[r2SCAN+rVV10] FePd2O6, neutral Pd-on-Fe antisite in a sheet, 36-atom cell (remark: doubtful: the cells may differ in a second way, such as a distortion that only some of them made, so their differences needn't come from the stated change): near-Fermi-level density of states (DOS, window half-width ≈ 0.4 eV) = 0.189 states/eV per atom, near-EF spin polarization = 70.37 %, maximum local spin moment = 3.307 μ_B
[PBEsol] Ti2Ni2Sn (space group P42/mnm): lowest zone-center optical phonon frequency (negative if imaginary) = 98.95 cm^-1
[PBEsol+SOC] lithium lanthanum iron oxide (LiLa2FeO6) (space group R-3) (remark: not the ground state): maximum local spin moment = 2.290 μ_B, maximum on-site orbital magnetic moment (absolute value) = 0.001 μ_B
[r2SCAN+SOC] La2ScZn (space group P4mm), (110) surface, 10.0 Å film: work function = 2.95 eV